Computed values

Compound & Space group & Case & Theory & Volume [Å³ per atom] \\
\hline
K8Li8Pb7SiF48 & P312 & - & PBE0 & 16.4 \\
hexagonal Zr4BiTe3 & No. 187 & - & r²SCAN+D4 & 24.4 \\
KAgHfTe3 & P21/m & - & r²SCAN+rVV10 & 30.3 \\
ZnAlSbS & R3m & - & r²SCAN+rVV10 & 24.4 \\
Ag2Ga & P-62m & - & r²SCAN & 16.8 \\
monoclinic HfLu11Sb3SiO28 & No. 12 & - & HSEsol & 11.9 \\
Sc2BiTe & Pbcm & - & r²SCAN+rVV10 & 26.4 \\
Ti3TcZn2 & P4/mmm & - & r²SCAN & 15.2 \\
cubic Ti3SiC & No. 221 & - & r²SCAN & 13.9 \\
orthorhombic In2CoLa6 & No. 38 & - & r²SCAN & 31.5 \\
orthorhombic AlY & No. 63 & - & revTPSS & 24.3 \\
monoclinic Ga8Ag24Mg16F & No. 10 & spin-restricted & r²SCAN & 17.4 \\
orthorhombic Ga3Pd5La2 & No. 72 & - & r²SCAN & 19.4 \\
double perovskite UNiSr2O6 & - & - & r²SCAN+U+rVV10 & 13.5 \\
trigonal Nd6Ge3Se14 & No. 143 & - & r²SCAN+rVV10 & 25.6 \\
rhombohedral ZrSc8Si2N6 & No. 148 & - & r²SCAN & 14.5 \\